gaseous GaH3 by rev-vdW-DF2//r2SCAN+rVV10 (remark: only r2SCAN+rVV10 has a lab check's verdict) → dimerisation energy (per dimer, negative if bound) -1.16 eV
gaseous AlF2(C2H5) by r2SCAN+rVV10 → dimerisation energy (per dimer, negative if bound) -2.17 eV